Simulation summary

Formula & Space group & System & Method & Remark & Result \\
\hline
ordered Rb$_{0.5}$K$_{1.5}$S & P$\bar{4}$m2, No. 115 & constrained to the CsK$_3$S$_2$ lattice & GGA-PBEsol & - & lowest optical-branch frequency at the BZ center (negative for an imaginary mode) 59.20 cm⁻¹ \\
Hf$_3$C$_2$N & I4/mmm, No. 139 & - & SevenNet-l3i5 (machine-learned potential) & - & lowest optical-branch frequency at the BZ center (negative for an imaginary mode) 111.6 cm⁻¹ \\
IrPtCuAl & Pmmm, No. 47 & - & HSE & - & lowest optical-branch frequency at the BZ center (negative for an imaginary mode) 85.39 cm⁻¹ \\
TiFe4Pd & F-43m & on the lattice of ZrFe4Pd & MACE-MPA-0 (machine-learned potential) & - & lowest optical-branch frequency at the BZ center (negative for an imaginary mode) 125.6 cm⁻¹ \\
Lu$_2$AuO$_2$ & I4/mmm, No. 139 & - & GGA-PBEsol & - & lowest optical-branch frequency at the BZ center (negative for an imaginary mode) 50.47 cm⁻¹; phonon-limited basal-plane resistivity at 300 K 12.59 μΩ·cm; c-axis resistivity due to electron-phonon scattering at 300 K 767.2 μΩ·cm; electron-phonon coupling constant λ 0.344; mean free path of electrons at 300 K 11.35 nm \\
La$_2$AgCd$_3$ & P$\bar{6}$m2, No. 187 & - & GGA-PBEsol & - & lowest optical-branch frequency at the BZ center (negative for an imaginary mode) 54.74 cm⁻¹; phonon-limited basal-plane resistivity at 300 K 69.52 μΩ·cm; c-axis resistivity due to electron-phonon scattering at 300 K 41.76 μΩ·cm; electron-phonon coupling constant λ 0.570; mean free path of electrons at 300 K 3.505 nm \\
SrCu$_2$SiS$_4$ & I$\bar{4}$2m, No. 121 & +3.6% equibiaxial strain in (001) & GGA-PBEsol & doubtful: two programs disagree under PBEsol & lowest optical-branch frequency at the BZ center (negative for an imaginary mode) 33.22 cm⁻¹ \\
LaLuZrGa$_2$ & I$\bar{4}$m2, No. 119 & - & r²SCAN & - & lowest optical-branch frequency at the BZ center (negative for an imaginary mode) 81.12 cm⁻¹ \\
TiW2O8 & C2/m & - & rVV10 & - & lowest optical-branch frequency at the BZ center (negative for an imaginary mode) 54.88 cm⁻¹ \\
Be$_2$PN$_3$ & Cmc2$_1$, No. 36 & uniaxially strained by -0.75% along [001] & r²SCAN+D3(BJ)-ATM & - & lowest optical-branch frequency at the BZ center (negative for an imaginary mode) 333.5 cm⁻¹; mean high-frequency relative permittivity 4.334; isotropically averaged refractive index n(λ → ∞) 2.082 \\
Ga$_2$S$_2$Te & Cc, No. 9 & +3% axial strain along [100] at fixed cross-section & PET-MAD-S 1.6 (machine-learned potential) & - & lowest optical-branch frequency at the BZ center (negative for an imaginary mode) 55.08 cm⁻¹ \\
Zn4SSe3 & Cm & -0.5% biaxial strain in the (001) plane & r²SCAN & - & lowest optical-branch frequency at the BZ center (negative for an imaginary mode) 57.16 cm⁻¹; mean high-frequency relative permittivity 6.156; isotropically averaged refractive index n(λ → ∞) 2.481 \\
SrAuLiSi$_2$ & I$\bar{4}$m2, No. 119 & - & GGA-PBEsol & - & lowest optical-branch frequency at the BZ center (negative for an imaginary mode) 97.61 cm⁻¹; phonon-limited basal-plane resistivity at 300 K 18.64 μΩ·cm; c-axis resistivity due to electron-phonon scattering at 300 K 12.79 μΩ·cm; electron-phonon coupling constant λ 0.306; mean free path of electrons at 300 K 10.02 nm \\
RbSeO$_4$ & P$\bar{1}$, No. 2 & constrained to the KSeO$_4$ lattice & r²SCAN & - & lowest optical-branch frequency at the BZ center (negative for an imaginary mode) 36.54 cm⁻¹ \\
AuCl & I41/amd & +1.5% biaxial strain in the (001) plane & GGA-PBEsol & - & lowest optical-branch frequency at the BZ center (negative for an imaginary mode) 30.38 cm⁻¹ \\
hexagonal LiO & - & -1% equibiaxial strain in (11$\bar{2}$0) & r²SCAN & - & lowest optical-branch frequency at the BZ center (negative for an imaginary mode) 139.0 cm⁻¹; mean high-frequency relative permittivity 2.895; isotropically averaged refractive index n(λ → ∞) 1.701 \\
YLu$_3$Zr$_2$P$_6$ & Amm2, No. 38 & - & r²SCAN & - & lowest optical-branch frequency at the BZ center (negative for an imaginary mode) 82.61 cm⁻¹ \\
AgCuIn$_2$Se$_4$ & I$\bar{4}$, No. 82 & under +4.5% shear between [001] and [100] & optPBE-vdW & - & lowest optical-branch frequency at the BZ center (negative for an imaginary mode) 34.24 cm⁻¹ \\
Cs$_2$SrF$_4$ & I4/mmm, No. 139 & - & r²SCAN & - & lowest optical-branch frequency at the BZ center (negative for an imaginary mode) 34.88 cm⁻¹ \\
TaCo$_3$Zn$_2$ & P4/mmm, No. 123 & - & HSEsol & doubtful: the cell isn't fully relaxed & lowest optical-branch frequency at the BZ center (negative for an imaginary mode) -180.3 cm⁻¹ \\
CsRbGeCl$_4$ & I4mm, No. 107 & uniaxially strained by +2% along [110] & r²SCAN & doubtful: two programs disagree under PBEsol & lowest optical-branch frequency at the BZ center (negative for an imaginary mode) -123.9 cm⁻¹ \\
Au$_2$Ga$_2$Se$_3$S & Pm, No. 6 & constrained to the Au$_2$Al$_2$Se$_3$S lattice & r²SCAN+D3(BJ) & - & lowest optical-branch frequency at the BZ center (negative for an imaginary mode) 44.02 cm⁻¹ \\
BP & P-6m2 & -1% uniaxial strain along [1-100] & r²SCAN+rVV10 & - & lowest optical-branch frequency at the BZ center (negative for an imaginary mode) 40.05 cm⁻¹ \\
BaAg$_2$Sn$_2$ & I4/mmm, No. 139 & +1.5% equibiaxial strain in (100) & HSE & - & lowest optical-branch frequency at the BZ center (negative for an imaginary mode) 23.93 cm⁻¹ \\
Ir$_2$In$_2$B & Immm, No. 71 & - & PET-MAD-S 1.6 (machine-learned potential) & - & lowest optical-branch frequency at the BZ center (negative for an imaginary mode) 98.66 cm⁻¹ \\
ScHf$_3$Zr$_2$ & P$\bar{6}$2m, No. 189 & - & GGA-PBEsol & - & lowest optical-branch frequency at the BZ center (negative for an imaginary mode) 95.66 cm⁻¹ \\
Be2CuInS4 & I-42m & - & r²SCAN+D4 & - & lowest optical-branch frequency at the BZ center (negative for an imaginary mode) 110.7 cm⁻¹; mean high-frequency relative permittivity 6.129; isotropically averaged refractive index n(λ → ∞) 2.476; birefringence (n$_e$ − n$_o$) 0.059 \\
Sc2CuGa3 & P3m1 & - & r²SCAN & - & lowest optical-branch frequency at the BZ center (negative for an imaginary mode) 121.8 cm⁻¹ \\
1T-SnS$_2$ & - & -1.6% equibiaxial strain in (10$\bar{1}$0) & rVV10 & - & lowest optical-branch frequency at the BZ center (negative for an imaginary mode) 179.4 cm⁻¹ \\
Ca$_3$SbBrCl$_2$ & P4/mmm, No. 123 & - & r²SCAN & - & lowest optical-branch frequency at the BZ center (negative for an imaginary mode) 38.64 cm⁻¹; mean high-frequency relative permittivity 4.267; isotropically averaged refractive index n(λ → ∞) 2.066 \\
IrCoF6 & R-3, rhombohedral & at 3 GPa & GGA-PBEsol & - & lowest optical-branch frequency at the BZ center (negative for an imaginary mode) 155.9 cm⁻¹ \\
Sr$_2$Ca$_2$Pb$_2$P$_2$BiSb & Cm, No. 8 & - & HSE & - & lowest optical-branch frequency at the BZ center (negative for an imaginary mode) 33.38 cm⁻¹ \\